DFT results

β-Si3N4 (P63/m), Hf on Si's site next to a vacancy of N, in its lowest form at each charge
functional: HSE06
remark: the supercell may bias an open shell's anisotropy; not checked against measurements
strain derivative of the formation energy in charge state 0 under tensile biaxial strain in the (001) plane: -164 meV/%
minimum ∂E<sub>form</sub>/∂ε over orientations, uniaxial tension along [100] with lateral relaxation, charge state 0: -61 meV/%
highest slope of formation energy vs. tensile strain among defect orientations, uniaxial stress along [100], charge 0: -30 meV/%

baddeleyite-type hafnium oxide, Ba<sub>Hf</sub>-W<sub>Hf</sub> pair, in its lowest form at each charge
functional: DD-r2SCAN
remark: the supercell may bias an open shell's anisotropy; not checked against measurements
sensitivity of the defect formation energy to biaxial tensile strain in the (001) plane, charge state -1, electron chemical potential at the VBM: -278 meV/%
slope of defect formation energy vs. tensile strain, uniaxial stress along [100], charge -1, Fermi level at the valence band edge: -155 meV/%

monoclinic gallium oxide, Sn<sub>Ga</sub>-Zn<sub>Ga</sub> pair, in its lowest form at each charge
functional: HSEsol
remark: the supercell may bias an open shell's anisotropy; not checked against measurements
sensitivity of the defect formation energy to biaxial tensile strain in the (001) plane, charge state +1, electron chemical potential at the VBM: -146 meV/%
slope of defect formation energy vs. tensile strain, uniaxial stress along [100], charge +1, Fermi level at the valence band edge: -19 meV/%

cubic Y2O3 (Ia-3), Ge on Y's site next to Hf on Y's site, in its lowest form at each charge
functional: r2SCAN
remark: the supercell may bias an open shell's anisotropy; not checked against measurements
lowest (most negative or least positive) strain derivative of the formation energy among defect orientations, (001) biaxial tension, charge state -1, Fermi level at the valence band maximum: -67 meV/%
(dE_f/dε_∥)_max over orientations, (001) biaxial strain, tension positive, q = -1, E<sub>F</sub> = E<sub>VBM</sub>: 57 meV/%
rate of change of the formation energy with uniaxial-stress tensile strain along [110], q = -1, Fermi energy at the valence band edge, lowest value over orientations: -54 meV/%
maximum strain derivative of the defect formation energy over orientations, uniaxial tension along [110], charge state -1, Fermi level at the VBM: 68 meV/%

rhombohedral lanthanum aluminate, Ca<sub>La</sub>-F<sub>O</sub> pair, in its lowest form at each charge
functional: HSE06
remark: rough, as the host's stress is far from linear; the supercell may bias an open shell's anisotropy; depends on the cell's size; not checked against measurements
sensitivity of the defect formation energy to biaxial tensile strain in the (001) plane, charge state +1, electron chemical potential at the VBM: 241 meV/%
rate of change of the formation energy with uniaxial-stress tensile strain along [100], q = +1, Fermi energy at the valence band edge, lowest value over orientations: 18 meV/%
maximum strain derivative of the defect formation energy over orientations, uniaxial tension along [100], charge state +1, Fermi level at the VBM: 118 meV/%

α-quartz silica, Hf<sub>Si</sub>-Cu<sub>i</sub> pair, in its lowest form at each charge
functional: DD-r2SCAN
remark: the supercell may bias an open shell's anisotropy; not checked against measurements
sensitivity of the defect formation energy to biaxial tensile strain in the (001) plane, charge state +2, electron chemical potential at the VBM: -101 meV/%
rate of change of the formation energy with uniaxial-stress tensile strain along [100], q = +2, Fermi energy at the valence band edge, lowest value over orientations: -139 meV/%
maximum strain derivative of the defect formation energy over orientations, uniaxial tension along [100], charge state +2, Fermi level at the VBM: 39 meV/%

hexagonal germanium dioxide, Al<sub>Ge</sub>-Al<sub>Ge</sub> pair, in its lowest form at each charge
functional: HSE06
remark: the supercell may bias an open shell's anisotropy; not checked against measurements
sensitivity of the defect formation energy to biaxial tensile strain in the (001) plane, charge state -1, electron chemical potential at the VBM: -57 meV/%
rate of change of the formation energy with uniaxial-stress tensile strain along [100], q = -1, Fermi energy at the valence band edge, lowest value over orientations: -29 meV/%
maximum strain derivative of the defect formation energy over orientations, uniaxial tension along [100], charge state -1, Fermi level at the VBM: -16 meV/%

rutile tin dioxide, Tc<sub>Sn</sub>, in its lowest form at each charge
functional: DD-r2SCAN
remark: the supercell may bias an open shell's anisotropy; not checked against measurements
sensitivity of the defect formation energy to biaxial tensile strain in the (001) plane, charge state +2, electron chemical potential at the VBM: 118 meV/%
slope of defect formation energy vs. tensile strain, uniaxial stress along [100], charge +2, Fermi level at the valence band edge: 24 meV/%

rock-salt magnesium oxide, Ti<sub>Mg</sub>-V<sub>Mg</sub> pair, in its lowest form at each charge
functional: HSE06
remark: the supercell may bias an open shell's anisotropy; not checked against measurements
lowest (most negative or least positive) strain derivative of the formation energy among defect orientations, (001) biaxial tension, charge state -1, Fermi level at the valence band maximum: -64 meV/%
(dE_f/dε_∥)_max over orientations, (001) biaxial strain, tension positive, q = -1, E<sub>F</sub> = E<sub>VBM</sub>: -22 meV/%
rate of change of the formation energy with uniaxial-stress tensile strain along [110], q = -1, Fermi energy at the valence band edge, lowest value over orientations: -31 meV/%
maximum strain derivative of the defect formation energy over orientations, uniaxial tension along [110], charge state -1, Fermi level at the VBM: -9 meV/%